When CoNi5 [P4/mmm] (+1.5% biaxial strain in the (001) plane, other dimensions held) is calculated with MEAM (force field), the energy relative to the unstrained cell is 6.274 meV/atom and the mean in-plane stress, positive in tension is 5.898 GPa.

When LiGaSe$_{2}$ (lithium gallium diselenide) [Ibam] is calculated with PET-OMat-S+D3(BJ) (machine-learned potential) (remark: without LO-TO splitting), the highest zone-center phonon frequency is 329 cm⁻¹.

When Pb$_{6}$H$_{18}$F$_{2}$N$_{2}$Pd [C2/m] is calculated with r²SCAN+rVV10, the hole mass (harmonic mean over directions) is 0.575 m_e.

We ran AM05 on TaNiGa2 [P4/mmm] and found that its volume is 14 Å³ per atom.

We ran hybrid DFT (HSE06) on Zr3VC2P2 [P-3m1] and found that its volume is 14 Å³ per atom.

We ran DFT (r2SCAN) on PbTiO3 [Amm2] and found that its hole mass (harmonic mean over directions) is 0.494 m_e.

When Ti$_{2}$TaW$_{6}$ intermetallic [C2/m] is calculated with MS2, the density of states within about 0.2 eV of the Fermi level is 0.829 states/eV per atom.

When Y$_{3}$PdNiCuSi$_{3}$ [P$\bar{6}$] (-1.2% biaxial strain in the (0001) plane) is calculated with HISS, the volume is 17 Å³ per atom.

We ran DFT-PBEsol on the cobalt silicide Co$_{5}$Si [P$\bar{6}$2m] (remark: doubtful) and found that its net magnetic moment is 1.0 μB per atom.

We ran DFT-PBEsol on PbZn$_{3}$Se$_{2}$Te$_{2}$ [Pmm2] and found that its calculated band gap is 0.6 eV.

We ran PET-OMAD-S (machine-learned potential) on Rb$_{2}$O (rubidium(I) oxide) [Pnma] and found that its bulk modulus is 19 GPa.

We ran DFT (r2SCAN) on YGaN2 [C2/m] and found that its hole mass (harmonic mean over directions) is 0.589 m_e.

When TiMoAs2 [Pmc21] (+1% uniaxial strain along [001]) is calculated with PET-OMat-S (machine-learned potential), the energy relative to the unstrained cell is 0.838 meV/atom and the uniaxial stress, positive in tension is 1.567 GPa.

We ran DFT (r2SCAN) on triclinic Au₄TeSeS₆ [P1] and found that its onset of strong absorption (10 per μm) is 1.702 eV, its reflectance at 589 nm is 36.67 %, its refractive index at 589 nm is 3.486, its extinction coefficient at 589 nm is 1.376, its refractive index at 193 nm is 1.970 and its extinction coefficient at 193 nm is 1.624.

We ran SevenNet-l3i5 (machine-learned potential) on YAu2InAl [P4/nmm] and found that its elastic constant C11 is 77.06 GPa, its elastic constant C12 is 93.03 GPa, its elastic constant C13 is 79.79 GPa, its elastic constant C33 is 107.6 GPa and its elastic constant C44 is 15.43 GPa.

When Mn$_{14}$FeGa intermetallic [Amm2] is calculated with DFT (r2SCAN) (remark: doubtful), the formation energy is 0.0 eV per atom.

We ran DFT (LDA) on Li2AgSb [Amm2] and found that its density of states within about 0.2 eV of the Fermi level is 0.344 states/eV per atom and its mean Fermi velocity is 3.663 10⁵ m/s.

When n-decane (C$_{10}$H$_{22}$) (at 0.5 GPa) is calculated with CAM-B3LYP, the calculated band gap is 11.4 eV.

We ran DFT (r2SCAN) on In$_{3}$AlNAs$_{3}$ [R3m] and found that its volume is 24 Å³ per atom.

We ran hybrid DFT (HSE06) on the calcium tin telluride CaSn$_{2}$Te$_{3}$ [P$\bar{3}$m1] (-2% biaxial strain in the (0001) plane) and found that its lattice constant a is 4.422 Å, its lattice constant c is 11.32 Å, its density is 5.721 g/cm³, its mean distance to the nearest neighbour is 3.171 Å, its shortest distance from Sn to its first shell of neighbours is 3.163 Å and its longest distance from Sn to its first shell of neighbours is 3.181 Å.

When InSbSe$_{4}$ [P1] is calculated with r²SCAN+D3(BJ) (remark: doubtful: it includes the strain energy of another functional's geometry), the energy relative to the P2/m order is -16.31 meV/atom.

When Cu$_{4}$Al$_{2}$InBS$_{8}$ [C2] (+1% biaxial strain in the (001) plane) is calculated with DFT (r2SCAN), the mean electron effective mass is 0.24 electron masses.

When Ru3AgCu4 [P2/m] is calculated with PET-OMat-S (machine-learned potential) (remark: without LO-TO splitting), the highest zone-center phonon frequency is 257 cm⁻¹.

We ran hybrid DFT (HSE06) on Sr$_{2}$Ag$_{2}$PSb [P$\bar{6}$m2] (remark: doubtful) and found that its calculated smallest direct gap is 0.230 eV.